{"compound": "rhombohedral BaTiO3", "system": "antimony on the titanium site", "method": "DD-RSH-CAM", "remark": "this charge state isn't settled", "nearest-neighbour Sb–O distance, charge state +1 [Å]": 1.97, "magnitude of the Sb displacement from its lattice site for defect charge +1 [Å]": 0.18, "nearest-neighbour Sb–O distance, charge state 0 [Å]": 1.96, "magnitude of the Sb displacement from its lattice site for defect charge 0 [Å]": 0.19, "nearest-neighbour Sb–O distance, charge state -1 [Å]": 2.02, "magnitude of the Sb displacement from its lattice site for defect charge -1 [Å]": 0.19}